Formula	Space group	Functional	Remark	Result	observed
ZrN on top of BeTe(110)	-	r²SCAN with HSE06 band edges	this method failed a lab check: a barrier's change between two contacts on one III–V crystal; this method failed a lab check: a barrier's change between two nitrides or other such compounds on Si or Ge	n-type Schottky barrier 1.46 eV; p-type Schottky barrier 0.951 eV	-
hexagonal Ti(0001) on top of tetragonal AlInAs2(112) [zincblende (110)], coincidence cell 3	-	r²SCAN+rVV10	this method failed a lab check: work of separation	interfacial work of separation 2.72 J m⁻²	-
β-In0.25Ga1.75O3/β-Ga2O3 on β-Al0.25Ga1.75O3(010)	-	a dielectric-dependent hybrid + spin-orbit coupling	-	conduction band offset ΔEc (positive if lower in the first layer) 0.243 eV; computed band gap Eg of the first layer 4.88 eV; computed band gap Eg of the second layer 5.11 eV	-
R-3m KErTe2(10-14) on P63/mmc BN(0001)	-	r²SCAN+rVV10 with HSE06 band edges	4f levels left out	valence band offset ΔEv (positive if lower in the substrate) 2.37 eV; conduction band offset ΔEc (positive if lower in the substrate) -1.50 eV	-
Fm-3m CaS(100) on P21/c TaON(111)	-	r²SCAN+rVV10	-	interfacial work of separation 0.724 J m⁻²; shortest film–substrate distance 2.27 Å; interfacial dipole energy -0.575 eV	-
Fm-3m NaCl(110) on Pnma GeS(100)	-	r²SCAN+rVV10	-	interfacial work of separation 0.269 J m⁻²; shortest film–substrate distance 3.04 Å; interfacial dipole energy 0.0936 eV	-
Pnma ScAlO3(001) on Fm-3m Cs2TeCl6(110)	-	r²SCAN+rVV10	-	interfacial work of separation 0.404 J m⁻²; shortest film–substrate distance 2.55 Å; interfacial dipole energy 0.848 eV	-
cubic PbSe(100) on top of cubic ZnTe(100), coincidence cell 2	-	r²SCAN+rVV10	-	interfacial work of separation 0.607 J m⁻²; shortest film–substrate distance 2.49 Å; interfacial dipole energy -0.684 eV	-
face-centered cubic Pt(111) on top of trigonal Ag2BaS2(0001)	-	r²SCAN+rVV10	this method failed a lab check: work of separation	interfacial work of separation 1.56 J m⁻²	-
tetragonal Sr2Nb5O9(001) on top of cubic GaAs(100), coincidence cell 2	-	r²SCAN+rVV10	this method failed a lab check: work of separation	interfacial work of separation 1.23 J m⁻²	-
Fm-3m Ag(100) on I4/mcm SrS2(112)	-	r²SCAN+rVV10	this method failed a lab check: work of separation	interfacial work of separation 0.936 J m⁻²	-
tetragonal Fe2B(211) on top of cubic AlP(110)	-	r²SCAN+rVV10	-	shortest film–substrate distance 2.00 Å; interfacial dipole energy 0.218 eV	-
zinc-blende CdS	F-43m	r²SCAN+rVV10	-	crystallographic density Dx 4.79 g/cm3; decomposition energy (negative if stable) -393 meV/atom; cohesive energy 2.99 eV atom⁻¹	density 4.835 g/cm³ (sphalerite, 298 K, X-ray density); CdS (P63mc): cohesive energy 2.84 eV per atom (heats of formation)
Ir on top of AlGaAs2(110)	-	r²SCAN with HSE06 band edges	this method failed a lab check: a barrier's change between two contacts on one III–V crystal; this method failed a lab check: a barrier's change between two nitrides or other such compounds on Si or Ge	n-type Schottky barrier 0.746 eV; p-type Schottky barrier 0.993 eV	-
fcc Cu(111) contact on monoclinic Ga2Se3(010)	-	r²SCAN+rVV10 with HSE06 band edges	this method failed a lab check: a barrier's change between two metals on one substrate	n-type Schottky barrier 0.798 eV; p-type Schottky barrier 1.26 eV	-
cubic TaC(100) on top of SiC(110) (F-43m)	-	r²SCAN+rVV10	this method failed a lab check: work of separation	interfacial work of separation 2.11 J m⁻²	-
vertical BN/BiITe heterostructure of monolayers	-	HSE06 with r²SCAN's spin-orbit shift	-	computed band gap Eg of the bottom layer 1.17 eV; computed band gap Eg of the top layer 5.65 eV	-
tetragonal Ca2ZnN2(001) with an orthorhombic ScAlN2(010) [wurtzite (10-10)] overlayer	-	r²SCAN+rVV10 with HSE06 band edges	-	valence band offset ΔEv (positive if lower in the substrate) -0.914 eV; conduction band offset ΔEc (positive if lower in the substrate) 1.70 eV	-
Fm-3m Pd(100) on Fm-3m CaS(100)	-	r²SCAN+rVV10	this method failed a lab check: work of separation	interfacial work of separation 1.54 J m⁻²	-
P63/mmc NiSb(0001) on P63/mmc YCuO2(10-10)	-	r²SCAN+rVV10 with HSE06 band edges	this method failed a lab check: a barrier's change between two metals on one substrate	n-type Schottky barrier 1.99 eV; p-type Schottky barrier 1.94 eV	-
Cu2TeCl	I-42d	r²SCAN+rVV10	-	ΔEf -0.3 eV atom⁻¹	-
chalcopyrite MgGeP2(110) with a tetragonal AgGaSe2(110) overlayer	-	r²SCAN+rVV10 with HSE06 band edges	-	valence band offset ΔEv (positive if lower in the substrate) 0.109 eV; conduction band offset ΔEc (positive if lower in the substrate) -0.587 eV	-
Ba3ZnNb2O9	P-3m1	r²SCAN	-	bulk modulus B 148 GPa	-
trigonal SrMg2As2(0001) on top of monoclinic MnPS3(001)	-	r²SCAN+rVV10	-	interfacial work of separation 0.283 J m⁻²; shortest film–substrate distance 2.89 Å; interfacial dipole energy 0.0135 eV	-